Simulation summary

- Ir2Cu3Al5 in C2/m, No. 12, substitutional palladium on the copper site (10-fold site), on 1 of 12 sublattice sites: DFT-r2SCAN substitution energy -0.87 eV
- Sr2Au3AgGa4 in C222, No. 21, substitutional copper on the gold site (5-fold site), on 1 of 9 sublattice sites: DFT (LDA) (remark: doubtful: it includes the strain energy of another functional's geometry) substitution energy 0.83 eV
- In8N3P2As3 in Pm, No. 6, substitutional sulfur on the phosphorus site (site 2 of 2), on 1 of 4 sublattice sites: DFT-PBEsol substitution energy -1.13 eV
- In3Ga5P8 in Fmm2, Ge substituting for Ga (site 1 of 4), 1 in 10: SevenNet-0 (machine-learned potential) substitution energy 0.74 eV
- hexagonal tungsten silicide, substitutional arsenic on the tungsten site, on 1 of 9 sublattice sites: DFT-HSE06 substitution energy 4.76 eV
- Ga3AlP2Sb2 in Cmm2, B substituting for Ga (site 2 of 2), 1 in 12: r2SCAN+rVV10 substitution energy 1.52 eV
- Hf2ZrTaS8 in P2/m, No. 10, substitutional lanthanum on the hafnium site (site 1 of 2), on 1 of 4 sublattice sites: HSE06+D3(BJ) substitution energy 1.40 eV
- ZrCuGe in I4/mmm, No. 139, substitutional silicon on the germanium site, on 1 of 10 sublattice sites: DFT-HSE06 substitution energy -0.12 eV
- MnCo2Sn in Fm-3m, Pt substituting for Sn, 1 in 8: DFT-r2SCAN substitution energy 0.03 eV
- MgCdZn2Te4 in Amm2, No. 38, substitutional indium on the zinc site, on 1 of 8 sublattice sites: DFT-PBEsol substitution energy 0.95 eV
- YHfZn2 in P4/mmm, No. 123, substitutional lithium on the zinc site, on 1 of 16 sublattice sites: DFT-PBEsol substitution energy 0.94 eV
- vanadium(II) selenide in Cmcm, No. 63, substitutional magnesium on the vanadium site, on 1 of 16 sublattice sites: MACE-MPA-0 (machine-learned potential) (remark: doubtful: it relaxed to a cell whose proportions differ from the given one's by over 8%) substitution energy -1.50 eV